{"compound": "hexagonal CdTe", "method": "Stillinger-Weber (force field)", "bulk elastic modulus [GPa]": 43, "experiment": "CdTe (zincblende, F-43m): bulk modulus 42.4 GPa"}
{"compound": "chalcopyrite AgAlS2", "space_group": "I-42d", "method": "PBE", "bulk elastic modulus [GPa]": 64}